Calculated properties

ZnInAl (space group Pm, monoclinic) was studied in r²SCAN, where its width of the hyperbolic region equals 0.00 eV and its absorptive part ε_2 of the interband dielectric function averaged from 800 to 2500 nm equals 70. Within r²SCAN, Sr2AgAl4Si3 (space group P-4m2, tetragonal) is found to have a principal EFG component V_zz at the Sr site of -1.69 ×10²¹ V/m², an EFG asymmetry (Sr) of 0.98, an unsigned quadrupole coupling constant (QCC) of Sr of 12.5 MHz, a highest nuclear quadrupole resonance frequency of strontium of 1.91 MHz, a principal EFG component V_zz at the Ag site of -9.76 ×10²¹ V/m² and an EFG asymmetry (Ag) of 0.00. Ca2Au2Ge (space group C2/c) was studied in r²SCAN, where its average volume per atom equals 22 Å³/atom. Within r2SCAN+rVV10, the Mössbauer hyperfine parameters of 121Sb in Zn2SnSb2 (space group I4cm, tetragonal) is found to have a chemical isomer shift of antimony with respect to InSb of -0.01 mm/s, an antimony nuclear quadrupole coupling e²Qq of -2.85 mm/s, a principal EFG component V_zz at the Sb site of 6.49 ×10²¹ V/m² and an EFG asymmetry (Sb) of 0.77. PtRhTe3 (space group R-3m, rhombohedral) was studied in r2SCAN+rVV10, where its principal EFG component V_zz at the Rh site equals 2.21 ×10²¹ V/m² and its EFG asymmetry (Rh) equals 0.00. Within r²SCAN, colquiriite-type LiSrAlF6 is found to have a DOS effective mass m_d* of the conduction band of 0.59 m₀, a N_C (300 K) of 1.1e+19 per cm³, a splitting between the lowest and second-lowest conduction bands of 1.06 eV, an effective mass of holes of 24 m₀, a m_h* (DOS) of 32 m₀ and an effective density of states in the valence band at 300 K of 4.6e+21 per cm³. Within r²SCAN, Ti4FeRh (space group P4/mmm, tetragonal) is found to have a μ_0M of 0.024 T and a spin polarisation P(E_F) of -12 %. Within r²SCAN, Zr2IrZn (space group P21/m) is found to have an average Zr Bader charge of 1.54 e, an average Ir Bader charge of -2.34 e and an average Zn Bader charge of -0.74 e. Within HSE, FeThF6 (space group I4/mmm) is found to have a calculated energy band gap of 3.8 eV. Ag2PuO4 (space group Cmmm) was studied in r2SCAN+U, where its 4d orbital population per Ag atom (occupied states) equals 9.7, its centroid of the occupied Ag 4d PDOS (E_VBM = 0) equals -2.73 eV, its 6d orbital population per Pu atom (occupied states) equals 1.6, its centroid of the occupied Pu 6d PDOS (E_VBM = 0) equals -4.48 eV, its 5f orbital population per Pu atom (occupied states) equals 4.8 and its centroid of the occupied Pu 5f PDOS (E_VBM = 0) equals -2.62 eV. Ca3Pd2In9 (space group Immm) was studied in r²SCAN, where its width of the hyperbolic region equals 0.00 eV and its absorptive part ε_2 of the interband dielectric function averaged from 800 to 2500 nm equals 40. Within r2SCAN+rVV10, PbScInCl6 (space group P312) is found to have a Sc–Cl nearest-neighbor distance of 2.50 Å, a Pb–Cl nearest-neighbor distance of 2.87 Å and an In–Cl nearest-neighbor distance of 3.13 Å. Within r²SCAN, Ca2MgSnN (space group P4/mmm, tetragonal) is found to have a L* (CIELAB colour) of 61, a CIELAB a* of 4, a b* (CIELAB color) of -10 and a CIELAB chroma C* of 10. Within r2SCAN+U, WP4O12 (space group C2/m, monoclinic) is found to have an elastic constant C46 of -6.7 GPa. Within r2SCAN+rVV10, AsIF3 (space group Pc) is found to have an interband ε_2 at 3 eV of 0.69 and an interband ε_2 at 5 eV of 0.15. Within r²SCAN, Fr4NaHg3F12 (space group Im-3m, cubic) is found to have an average Bader volume per Fr atom of 36.0 Å3, an average Bader volume per Na atom of 8.9 Å3, an average Bader volume per Hg atom of 16.7 Å3 and an average Bader volume per F atom of 15.2 Å3.